zinc-blende InP in F-43m, Gd on In's site, neutral, 1e20 defects/cm³; PBEsol (partly with r2SCAN force constants) + T-matrix and Boltzmann transport (remark: the same calculation in r2SCAN missed its lab check); average defect scattering rate of 0.5 THz phonons from mass contrast alone: 0.0088 ns⁻¹; average defect scattering rate of 1 THz phonons from mass contrast alone: 0.26 ns⁻¹; average defect scattering rate of 1.5 THz phonons from mass contrast alone: 6.2 ns⁻¹; average defect scattering rate of 2 THz phonons from mass contrast alone: 8.8 ns⁻¹; average defect scattering rate of 3 THz phonons from mass contrast alone: 0.90 ns⁻¹
amorphous Al2O3 with 7.2 OH/nm², reaction [C2H2N3]* + Mo(CO)6 → [C2H2N3]Mo(CO)5* + CO at a full inhibitor layer of 1,2,4-triazole (bound by triazole + OH* → C2H2N3* + H2O; 2.7 per nm²), at a gas pressure of 10 Pa, in a 1.11 nm² simulation cell; transition-state theory on optB88-vdW//r2SCAN+rVV10 (remark: not checked against measurements; an unconfirmed saddle; one patch of a glass that a learned potential made; the slab has a lower form; with estimated vibrations); base-10 logarithm of the unimolecular rate constant from the adsorbed state in s⁻¹ at 250 °C: -3.5